| compound | space group | functional | result | lab value |
|---|---|---|---|---|
| AlSbCl6 | #173 | HSE06 | calculated Eg 5.16 eV | - |
| potassium borofluoride | #114 | r2SCAN | E_form -3.23 eV/atom | KBF4 (Pnma): formation enthalpy = -1882 kJ/mol (298 K) |